Calculated properties

With transition-state theory on RPBE//r2SCAN+rVV10, we obtain for the etch step (*Si)3SiCl + HF(g) → (*Si)2SiClF + *SiH (HF breaking the Si-Si back bond) on H-terminated Si(111) (one H per surface Si atom) (1.15 nm² cell) (remark: r2SCAN+rVV10 missed its lab check on barriers; other bonds change too) a log10(r/s⁻¹) for barrier crossing per vacant site from the gas at 1 Torr and 25 °C of -31.3, a log10(r/s⁻¹) for barrier crossing per vacant site from the gas at 1 Torr and 250 °C of -16.6 and a log10(r/s⁻¹) for barrier crossing per vacant site from the gas at 1 Torr and 600 °C of -8.6.
With transition-state theory on HSE06-D3(BJ)//r2SCAN+rVV10 with a CCSD(T) cluster correction, we obtain for the reaction O-GaEt2* + N2O → O-GaEt(OEt)* + N2 (oxidant's insertion; following O-H* + GaEt3 → O-GaEt2* + C2H6; the grafted Ga is bonded to one O and one OH of the surface) on α-cristobalite SiO2(101) with 4.9 single silanols per nm² (1.63 nm² cell) (remark: not checked against measurements) a log10(r/s⁻¹) per free site from the gas at 1 Torr and 100 °C of -19.8, a log10(r/s⁻¹) per free site from the gas at 1 Torr and 200 °C of -14.9, a log10(r/s⁻¹) per free site from the gas at 1 Torr and 300 °C of -11.7, a log10(r/s⁻¹) per free site from the gas at 1 Torr and 400 °C of -9.4, a decadic logarithm of the unimolecular rate constant (s⁻¹) for reaction of the adsorbed complex at 100 °C of -13.3 and a decadic logarithm of the unimolecular rate constant (s⁻¹) for reaction of the adsorbed complex at 200 °C of -7.8.
Calculations on the reaction N-SiBr3* + NH3 → N-SiBr2(NH2)* + HBr (co-reactant's ligand exchange; following N-H* + SiBr4 → N-SiBr3* + HBr; the grafted Si is bonded to one NH of the surface) on β-Si₃N₄(0001) surface with 6.0 NH₂/nm² and 6.0 NH/nm² (1.50 nm² cell) with transition-state theory on RPBE//r2SCAN+rVV10 (remark: r2SCAN+rVV10 missed its lab check on barriers; this method's largest rise lies between other states) yield a log10(r/s⁻¹) per free site from the gas at 1 Torr and 100 °C of -7.6, a log10(r/s⁻¹) per free site from the gas at 1 Torr and 200 °C of -5.5, a log10(r/s⁻¹) per free site from the gas at 1 Torr and 300 °C of -4.1 and a log10(r/s⁻¹) per free site from the gas at 1 Torr and 400 °C of -3.1.
With transition-state theory on RPBE//r2SCAN+rVV10, we obtain for the reaction SnH4(g) → SnH3* + H* (dissociative adsorption) at the two atoms of one dimer (bare Ge and bare Ge) on clean Ge(001)-(2×1) (2.56 nm² cell) (remark: r2SCAN+rVV10 missed its lab check on barriers; a barrierless path may exist) a log10(rate/s⁻¹) per free site from the gas at 1 Torr, 300 °C of -0.2, a log10(rate/s⁻¹) per free site from the gas at 1 Torr, 400 °C of 0.2 and a log10(rate/s⁻¹) per free site from the gas at 1 Torr, 500 °C of 0.5.
Calculations on the reaction SiH4(g) → SiH3* + H* (dissociative adsorption) at the two atoms of one dimer (bare Ge and bare Ge) on adsorbate-free Si(001)-(2×1) surface whose three outermost layers are germanium (2.36 nm² cell) with transition-state theory on RPBE//r2SCAN+rVV10 (remark: r2SCAN+rVV10 missed its lab check on barriers) yield a log10(rate/s⁻¹) per free site from the gas at 1 Torr, 400 °C of -3.5, a log10(rate/s⁻¹) per free site from the gas at 1 Torr, 600 °C of -1.8, a log10(rate/s⁻¹) per free site from the gas at 1 Torr, 800 °C of -0.7 and a log10(rate/s⁻¹) per free site from the gas at 1 Torr, 1000 °C of 0.0.
With transition-state theory on RPBE//r2SCAN+rVV10, we obtain for the etch step *GaF + *NH + HCl(g) → *GaF-Cl + *NH-H (HCl splitting its H-Cl bond over GaF and NH) on (10-10) face of GaN with one F adsorbed on each topmost Ga site and one H on each topmost N site (0.99 nm² cell) (remark: not checked against measurements) a log10(r/s⁻¹) for barrier crossing per vacant site from the gas at 1 Torr and 25 °C of -33.8, a log10(r/s⁻¹) for barrier crossing per vacant site from the gas at 1 Torr and 250 °C of -18.3 and a log10(r/s⁻¹) for barrier crossing per vacant site from the gas at 1 Torr and 600 °C of -10.0.